Formula; Symmetry; Case; Functional; Remark; Result
4H-SiC; -; (S_C + V_Si) complex, on a hexagonal C lattice site and a quasi-cubic Si lattice site, total spin moment 2 μB in the 0 charge state and 1 μB in the -1 charge state; r²SCAN; "the spin is unsure; such values missed their lab check"; "free-to-bound emission linewidth at 0 K (electron capture in charge state 0) 0.30 eV; emission FWHM at 0 K for hole capture in charge state -1 0.35 eV"
gas-phase CH4 activation by Mo(C6H6)(CO)2 through oxidative addition to yield MoH(C6H6)(CH3)(CO)2; -; -; ωB97M-V//ωB97X-D3(BJ); "this method missed its lab check on activation energies; part of the path wasn't followed, so the barrier may be higher"; enthalpic barrier at 298 K from infinitely separated reactants along the singlet reaction path 36.9 kJ/mol
hydroxylated m-HfO2(-111) surface (OH coverage: 2.3 nm⁻² terminal, 2.3 nm⁻² bridging); -; band of the O-H stretch of weakly hydrogen-bonded OH bonded to two Hf (one mode per cell) at the reacting site after the step O-H* + SiH3(NSi2H6) → O-SiH3* + disilazane, 1.3 nm² surface cell; rev-vdW-DF2; "such values missed their lab check in r2SCAN+rVV10; the product may have lower forms"; harmonic frequency 3440 cm-1
perovskite BaZrO3:N,F (1 N_O + 1 F_O per 8 f.u.); -; lowest-energy atomic arrangement found, Pmm2 after optimization at zero stress; r2SCAN+rVV10; "not checked against measurements; its symmetry isn't settled"; "Zr effective coordination number 5.9; largest zirconium shift from the ideal position 0.13 Å; largest oxygen shift from the ideal position 0.20 Å; largest nitrogen shift from the ideal position 0.11 Å; largest fluorine shift from the ideal position 0.12 Å"
the aqueous cleavage of the Ge-Si bond of Ge(SiH3)(OH)F-SiH3 (a cluster model of SiGe) by HF; -; 3 further explicit waters, etchant at 1 mol/L, associative path; B3LYP-D4/C-PCM; "this method missed its lab check; ωB97M-V's barriers for Ge and SiGe are far above those from measured etch rates"; ΔG at 25 °C from the lower to the upper of the two points defining the ωB97M-V barrier 174.5 kJ/mol
amorphous mixed oxide of indium, gallium and zinc in the atomic proportions 2:1:1; -; "hydroxyl's O at interstitial H (charge -1; with two electrons trapped on metals)"; HSE06 on r2SCAN geometries; "such values missed their lab check; a learned potential made the glass; most sites may ionize in a larger cell; some sites aren't minima in HSE06; most sites include a lasting rearrangement of the glass; most sites are probably less stable than at charge +1"; "size of the quadrupole coupling C_Q of ¹⁷O, mean over the 4 sites where it's bonded to 1 In, 1 Ga and 1 Zn 5.63 MHz; mean abs(C_Q) of ¹⁷O bonded to 1 In and 2 Zn (4 sites) 4.58 MHz"
gaseous SnH2(CO); -; name: carbonyldihydridotin; binary-encounter-Bethe (BEB) theory on Hartree-Fock orbitals with an ωB97M-V threshold; this method missed its lab check; total electron ionization (EI) cross-section maximum 7.85 Å²
NbSi2; P6222; interstitial In; optB86b-vdW on r2SCAN geometries; "not checked against measurements; it pushes an atom of Si off its site"; dissolution energy of In, referenced to bulk In 4.69 eV
Al(CH3CH(CH2)CH3)3(ad) + RuCl4(ad) → Al(CH3CH(CH2)CH3)3Cl(ad) + RuCl3(ad) on RuAl(110) (Al/Ru-terminated); -; -; harmonic transition-state theory on rev-vdW-DF2; "this method missed its lab check on barriers; only an estimate, as no saddle converged; further bonds break past the saddle"; "200 °C forward rate constant per site at unit coverages, log10(k/s⁻¹) -4.5; 300 °C forward rate constant per site at unit coverages, log10(k/s⁻¹) -1.4; 400 °C forward rate constant per site at unit coverages, log10(k/s⁻¹) 0.8; log10 of the reverse rate coefficient in s⁻¹ per surface site at 300 °C, for unit coverages of the reacting species 8.4"
aqueous cleavage of the Si-Ge bond of Si(OH)2-Ge on an edge of a ten-atom cage cut from silicon and capped with H, as on a (100) face, with Si elsewhere (a cluster model of SiGe) by water; -; 3 additional explicit water molecules, pure water, associative mechanism; ωB97M-V/C-PCM//B3LYP-D4; "this method missed its lab check; the change with temperature is unreliable; ωB97M-V's barriers for Ge and SiGe are far above those from measured etch rates"; "per-bond log10 TST rate (rate in s⁻¹) in water alone at T = 80 °C 2.5; per-bond log10 TST rate (rate in s⁻¹) in water alone at T = 160 °C 2.8"
amorphous In-Ga-Zn oxide (In:Ga:Zn = 1:1:2); -; "In atom (with a share of the trapped electrons; neighbours O at 2.09, 2.23, 2.23 and 2.42 Å; nearest metal Zn at 2.74 Å; 4.04 Å from the defect) at interstitial H (charge -1; as a hydroxyl; nearest metals Zn at 2.2 Å, In at 2.4 Å, Zn at 2.4 Å, Zn at 2.7 Å and Zn at 3.0 Å)"; r²SCAN; "not checked against measurements; a learned potential made the glass; it may ionize in a larger cell; metals trap two of the electrons, and in HSE06 such forms are almost never as stable as charge +1; without the cell's charged background, about 0.2 eV higher per unit of positive charge; with the core hole its sign may differ"; "In 1s binding energy shift in the initial-state approximation, relative to the In mean in the pristine film 0.13 eV; initial-state chemical shift of the In 1s XPS binding energy from the same atom's defect-free value -0.08 eV"
a-GaZnO (Ga:Zn = 1:2); -; "Zn atom (with a share of the trapped electrons; neighbours O at 1.93, 1.98 and 1.99 Å; nearest metal Ga at 2.47 Å; 1.51 Å from the defect) at an O vacancy (charge 0; the missing O was bonded to 1 Ga and 2 Zn; nearest metals Ga at 1.5 Å, Zn at 1.5 Å, Zn at 2.1 Å, Ga at 3.2 Å and Zn at 3.4 Å)"; HSE06 on r2SCAN geometries; "such values missed their lab check; a learned potential made the glass"; "⁶⁷Zn quadrupolar coupling constant C_Q 10.3 MHz; asymmetry parameter η of the electric field gradient tensor 0.28"
NO adsorbed on Ru(0001) precovered with 2.0 CH2CHCHCH2 per nm²; -; 1.02 nm² cell; optB88-vdW//rev-vdW-DF2; the same calculation in rev-vdW-DF2 missed its lab check on clean surfaces; "adsorption energy ΔE_ads (exothermic negative) -2.95 eV; adsorption energy relative to that on the clean surface (positive = destabilized) -0.15 eV"
vapor-phase ligand metathesis of SnCl2 with GeH4 giving SnHCl and GeH3Cl; -; -; ωB97M-V//ωB97X-D3(BJ); not checked against measurements; "molar reaction enthalpy Δ_rH at T = 298 K 81.1 kJ/mol; reaction free energy ΔG at 100 °C and 1 bar 75.2 kJ/mol; reaction free energy ΔG at 200 °C and 1 bar 73.5 kJ/mol; reaction free energy ΔG at 300 °C and 1 bar 71.8 kJ/mol; reaction free energy ΔG at 400 °C and 1 bar 69.9 kJ/mol"
Cu diffusion along the Σ3 (111)[1-10] symmetric tilt grain boundary in fcc Ir; -; -; r²SCAN; this method missed its lab check; E_segr vs the solute in its ground-state site in bulk Ir (<0 = bound) -0.22 eV
theta-Al2O3; -; (N_O + H_i) complex, charge +1, spin 1/2, on the O site with 3 Al at a mean 1.79 Å, about C1 symmetry, nucleus: Al with 3 O at 1.75 to 1.79 Å and 1 N at 1.83 Å, 1.83 Å from the atom with the most spin; DD-PBE0 on HSE06 geometries; this charge is never the stable one; "²⁷Al quadrupolar coupling constant 5.80 MHz; net unpaired spin inside the atomic Voronoi polyhedron 0.004 electrons"